Formula  Space group  System  Functional  Remark  Result
HMnNiO3  Cmc2_1  Al_Mn, substituted fraction x = 1/4  HSE06  -  computed largest energy gap near the Fermi level 3.560 eV; computed HOMO-LUMO gap 3.560 eV; net spin magnetisation per cell 4 μB; maximum atom-resolved spin moment 3.461 μB
Cu2MoSe4  I-42m  W_Mo, substituted fraction x = 1/5  HSEsol  -  computed largest energy gap near the Fermi level 1.556 eV; computed HOMO-LUMO gap 1.556 eV
MgZn2S3  P63mc  neutral Mg interstitial, 36-atom cell  DSH  doubtful  computed largest energy gap near the Fermi level 2.005 eV
silver metavanadate  C2/c  Ta_V, substituted fraction x = 1/8  r2SCAN  doubtful: this method may have relaxed the cell to another structure than the given one  computed largest energy gap near the Fermi level 2.048 eV; computed HOMO-LUMO gap 2.048 eV